Pd2Te [P63/mmc]
functional: PET-MAD-S 1.6 (machine-learned potential)
energy of formation: -0.23 eV per atom